DFT results

compound & symmetry & functional & calculated energy band gap [eV] \\
\hline
RbPb$_{2}$F$_{5}$ & I4/mmm, tetragonal & DD-r2SCANH & 6.46 \\